First-principles data

Within a mean-field microkinetic model on r2SCAN+rVV10//rev-vdW-DF2 (worse than guessing on published processes), thermal ALD of Ir on Ir(111) from IrCl(CO)3, then SiH4 (doses: 10 Pa for 2 s then 100 Pa for 10 s, with 5 s purges) (remark: this model missed its lab check; the model has no sink for the precursor's carbon, so any that stays limits growth; some by-products' volatility is assumed; unlimited, CVD-like growth from an endless supply of gas, with solid IrSi favoured) is found to have a net per-cycle Ir growth at 200 °C of 32 atoms/nm².

an AB-type thermal ALD process (A = Ir(acac)(CO)₂, B = SiH₄) for IrSi on Si-terminated IrSi(011) in the b < a < c setting (doses: 10 Pa for 2 s then 100 Pa for 10 s, with 5 s purges, acac: acetylacetonate) was studied in a mean-field microkinetic model on RPBE//rev-vdW-DF2 (worse than guessing on published processes) (remark: this model missed its lab check; growth from the precursor alone may be false; the precursor already loosens a ligand as it lands; the model has no sink for the precursor's carbon, so any that stays limits growth; saturation is unsure, as dense layers rebuild the surface; no growth of IrSi, with solid SiO2 favoured; that may be false, as this functional puts deposition too far uphill), where its net per-cycle Ir growth at 200 °C equals 0.00 atoms/nm² and its net per-cycle Si growth at 200 °C equals 0.00 atoms/nm².